Computed values

crystal; system; theory; remark; (+1/0) charge transition level above the a-ZrO₂ VBM [eV]
oxygen vacancy near the a-ZrO₂/a-Al₂O₃ interface; layer: amorphous ZrO₂, distance from interface 1: 0.6 Å, bonded atoms: 3 Zr; TASK; "one site in one model; not converged with the cell's size; the same calculation in HSE06 missed its lab check"; 3.56